Calculations on a (310) slab of Ga-1212 (Sr2PrCu2GaO7) (top layer Ga, then O, from the bulk band edges) with DFT-r2SCAN (remark: 4f levels left out) yield an ionization potential of 4.24 eV.
Calculations on a (0001)-oriented Ba3(BO3)2 surface in R-3c, rhombohedral (top layer BO3, then 3 Ba, from the bulk band edges) with DFT-r2SCAN yield an ionization potential of 4.37 eV.
With r²SCAN+rVV10, we obtain for a (110)-oriented Ag2In2Te3S surface in C2, monoclinic (top layer Te, then In, from the bulk band edges) an ionization potential of 5.28 eV.
With DFT-r2SCAN, we obtain for a (100)-oriented Sc2ZrMoO8 surface in Cmmm, orthorhombic (top layer O, then O, from the bulk band edges) an ionization potential of 7.44 eV.